DFT results

formula  symmetry  theory  E_f [eV/atom]
Zn4SSe2Te  Pmm2  PET-MAD-S 1.6 (machine-learned potential)  -0.8
Cd5OSe4  I-4m2  DFT-PBEsol  -0.6